DFT results

ordered In0.5Ga0.25Al0.25N (Pm, no. 6), neutral Al_i defect, 32-atom supercell, referenced to the pure elements by DFT-PBE (remark: doubtful: it includes the strain energy of another functional's geometry) => ΔEf 4.63 eV
PtTiGe (R3m, no. 160), neutral Pt_Ge defect, biaxial ε∥ = -0.5% on (111), 24 atoms/cell by DFT-r2SCAN => theoretical largest energy gap near the Fermi level 0.382 eV, theoretical gap between the highest occupied and lowest unoccupied levels 0.000 eV
AlN by PBE+D3 (remark: doubtful: it includes the strain energy of another functional's geometry) => heat of formation -1.61 eV per atom [measured: formation enthalpy = -318.6 kJ/mol (298 K)]
ZrWC (P3m1), Hf substituting for Zr, 1 in 9 by DFT-PBE => mean density of states in a window of roughly ±0.4 eV centred on EF 0.539 states/eV per atom
ordered Ga0.5Al0.5P0.5Sb0.5 (P3m1, no. 156), (11-20) surface plane, 4.1 Å thin film by revPBE => ionization potential (IP) 5.36 eV
t-ZrO2, (100) surface plane, 3.6 Å thin film by DFT-PBEsol (remark: doubtful: it includes the strain energy of another functional's geometry) => surface formation energy 0.92 J/m² [measured: ZrO2 (tetragonal, P42/nmc): mean surface energy = 0.9 J/m² (nanostructure, surface enthalpy, nanocrystalline samples, area from XRD crystallite size, oxide melt solution calorimetry)]
Li4GeS3O (Cmc21, no. 36) by SevenNet-0+D3(BJ) (machine-learned potential) => heat of formation -1.34 eV per atom
rhombohedral Sb (R-3m, no. 166), (11-20) surface plane, 17.5 Å thin film by DFT-PBE => mean nearest-neighbour distance 2.875 angstrom, height difference between the highest and lowest nuclei in the film 14.93 angstrom, shortest interatomic distance 2.832 angstrom
Ti3Al2N5 (C2/m) by TPSS (remark: doubtful: it includes the strain energy of another functional's geometry) => heat of formation -1.52 eV per atom
Ti2ZrN3 (I4/mmm, no. 139), W_Ti defect, 1 out of 10 by DFT (LDA) (remark: doubtful: it includes the strain energy of another functional's geometry) => energy of substitution 3.44 eV
ordered In0.5Ga0.5N (P3m1, no. 156), neutral V_N defect (site 3 of 6), 36-atom supercell, referenced to the pure elements by PET-OMat-S (machine-learned potential) => ΔEf 2.64 eV
α-AlH3 by PET-MAD-S 1.6 (machine-learned potential) => heat of formation -0.03 eV per atom [measured: formation enthalpy = -2.75 kcal/mol (hexagonal, 298 K)]